Compound & Space group & System & Method & Remark & Result \\
\hline
magnesium dicarbide & #136 & Mg-site Ag (Ag_Mg), 1 in 16 & DFT (r2SCAN) & - & net spin moment of the cell 1 μB; largest spin moment on one atom 0.374 μB \\
Cs3Cl2Br & #164 & Br-site Se (Se_Br), 1 in 4 & PBEsol+SOC & - & net spin moment of the cell 1.001 μB; largest spin moment on one atom 0.484 μB; largest orbital moment on one atom, in size 0.435 μB \\
ordered Hf0.8Zr0.2S2 & #12 & S-site As (As_S) (site 1 of 5), 5% As & rev-vdW-DF2 & doubtful & net spin moment of the cell 0.224 μB; largest spin moment on one atom 0.055 μB \\
β-trisilicon tetranitride & #176 & Si-site Sb (Sb_Si), 1 in 12 & DFT (LDA) & doubtful & net spin moment of the cell 0.500 μB; largest spin moment on one atom 0.142 μB \\
C2NH8Br & #11 & Br-site Te (Te_Br), 1 in 4 & PBEsol+SOC & doubtful: the moment doesn't fit the electron count, so bands are partly filled on this k-mesh & net spin moment of the cell 0.853 μB; largest spin moment on one atom 0.347 μB; largest orbital moment on one atom, in size 0.213 μB \\
ordered Cd0.875Hg0.125S0.25Se0.75 & #156 & neutral antisite Hg on the S sublattice (Hg_S) (next to 3 Cd and 1 Hg), 32-atom cell & DFT (r2SCAN) & doubtful & net spin moment of the cell 0.109 μB; largest spin moment on one atom 0.012 μB \\
alpha-sodium monouranate & - & O-site N (N_O) (5-fold site), 12.5% N & TASK & doubtful & net spin moment of the cell 1 μB \\
K2HgSeTe & P21/m & Sb substituting for Se, 1 in 6 & DFT (r2SCAN) & - & net spin moment of the cell 1 μB; largest spin moment on one atom 0.365 μB \\
astatine & - & Se at a substitutional site (Se_At) in a sheet, 1 in 32 & hybrid DFT (HSE06) & - & net spin moment of the cell 1 μB; largest spin moment on one atom 0.388 μB \\
cubic CsVF3 & - & neutral native F interstitial (F_i), 30-atom cell & DFT (r2SCAN) & doubtful & net spin moment of the cell 0.001 μB; largest spin moment on one atom 2.454 μB \\
KTaO3 & Pm-3m & Zn substituting for Ta, 1 in 8 & DFT-PBEsol & - & net spin moment of the cell 3 μB; largest spin moment on one atom 0.272 μB \\
Ba3VO5 & #140 & Ba-site Sr (Sr_Ba) (10-fold site), 1 in 12 & r²SCAN+D3(BJ) & - & net spin moment of the cell 4 μB; largest spin moment on one atom 0.740 μB \\
Ti3SiO8 & Cm & neutral O vacancy (site 6 of 8), 36-atom cell & r²SCAN+rVV10 & - & net spin moment of the cell 2 μB; largest spin moment on one atom 0.361 μB \\
ilmenite-type CuVO3 & #148 & vanadium-site Y (Y_V), 1 in 8 & r²SCAN+D3(BJ) & - & net spin moment of the cell 2 μB; largest spin moment on one atom 0.412 μB \\
La2NiZnO6 & #12 & neutral La vacancy (V_La), 40-atom cell & DFT-PBEsol & doubtful & net spin moment of the cell 3 μB \\
Y3CoAlS7 & #173 & neutral Y vacancy (V_Y), 24-atom cell & DFT (r2SCAN) & doubtful: the moment doesn't fit the electron count, so bands are partly filled on this k-mesh & net spin moment of the cell 0.889 μB; largest spin moment on one atom 0.226 μB \\
La2Hf3O9 & I23 & V substituting for Hf, 1 in 6 & DFT-PBEsol & - & net spin moment of the cell 1 μB; largest spin moment on one atom 0.730 μB \\
AgNi2VS4 & #111 & vanadium-site Cd (Cd_V), 1 in 4 & HSEsol & - & net spin moment of the cell 11 μB; largest spin moment on one atom 1.304 μB \\
SrAl2Ge2O8 & #147 & O-site N (N_O) (2-fold site), 1 in 24 & DFT-PBEsol & - & net spin moment of the cell 1 μB; largest spin moment on one atom 0.608 μB \\
Al2SiO5 & #58 & Al-site Ni (Ni_Al) (6-fold site), 1 in 8 & DFT-PBEsol & - & net spin moment of the cell 1 μB; largest spin moment on one atom 0.769 μB \\
BaSr2CrF8 & P-1 & neutral Ba-on-Sr antisite, 36-atom cell & r²SCAN+rVV10 & - & net spin moment of the cell 12 μB; largest spin moment on one atom 3.277 μB \\
In4Ga3P3As4 & #8 & In-site Ti (Ti_In) (next to 3 As and 1 P), 1 in 12 & DFT (r2SCAN) & doubtful: the moment doesn't fit the electron count, so bands are partly filled on this k-mesh & net spin moment of the cell 0.778 μB; largest spin moment on one atom 0.617 μB \\
Rb2Mn3O4 & P-1 & Zn substituting for Mn (site 2 of 2), 1 in 12 & DFT-PBEsol & not the ground state; doubtful: the moment doesn't fit the electron count, so bands are partly filled on this k-mesh & net spin moment of the cell 54.89 μB; largest spin moment on one atom 4.014 μB \\
Mg2AgGaSe4 & #121 & Ag-site Pt (Pt_Ag), 1 in 8 & optB88-vdW & - & net spin moment of the cell 1 μB; largest spin moment on one atom 0.523 μB \\